DFT results

Hf₀.₅Zr₀.₅O₂ + 12.5 at.% Al + 12.5 at.% Ta (cation basis), orthorhombic Pbca, antipolar, stress-free, one quasi-random Hf12Zr12Al4Ta4O64 cell by r2SCAN+rVV10 → effective coordination number of tantalum 6.7, d_mean(Ta), bond length 2.045 Å, effective coordination number of oxygen 3.3, d_mean(O), bond length 2.095 Å
polar orthorhombic (Pca21) Hf0.5Zr0.5O2 with In on 3.12% of the cation sites and Ta on 3.12% of the cation sites, stress-free, one quasi-random Hf15Zr15InTaO64 cell by r2SCAN+rVV10 → effective coordination number of tantalum 6.6, d_mean(Ta), bond length 2.046 Å, effective coordination number of oxygen 3.4, d_mean(O), bond length 2.135 Å